Calculated properties

[RPBE + Boltzmann transport with electron-phonon scattering] δ′-NbN (P63/mmc) (remark: the same calculation in r2SCAN missed its lab check): phonon-limited resistivity at 295 K (along a) = 19.4 μΩ cm, phonon-limited resistivity at 295 K (along c) = 15.4 μΩ cm, phonon-limited resistivity at 295 K (from the conductivity's mean over directions) = 17.9 μΩ cm, electron mean free path at 295 K, as ρλ over the phonon-limited resistivity = 12.7 nm
[RPBE + Boltzmann transport] L12 Al3Sc (Pm-3m) (remark: the same calculation in r2SCAN missed its lab check): phonon-limited resistivity at 295 K = 7.23 μΩ cm, phonon-limited resistivity at 373 K = 9.65 μΩ cm, phonon-limited resistivity at 673 K = 18.7 μΩ cm
[RPBE + Boltzmann transport] rock-salt titanium(IV) carbide (Fm-3m, no. 225) (remark: the same calculation in r2SCAN missed its lab check): phonon-limited resistivity at 295 K = 13.7 μΩ cm, phonon-limited resistivity at 373 K = 20.0 μΩ cm, phonon-limited resistivity at 673 K = 42.7 μΩ cm
[RPBE + Boltzmann transport with electron-phonon scattering] CsCl-type LiHg (remark: the same calculation in r2SCAN missed its lab check): phonon-limited resistivity at 295 K = 11.5 μΩ cm, electron mean free path at 295 K, as ρλ over the phonon-limited resistivity = 8.54 nm